Computed values

r²SCAN+SOC gives Ti on the vanadium site in tetragonal VNi$_2$Si$_3$ (space group P$\bar{4}$m2, #115) (1 out of 4) a mean density of states in a window of roughly ±0.4 eV centred on E$_F$ of 0.523 states/eV per atom.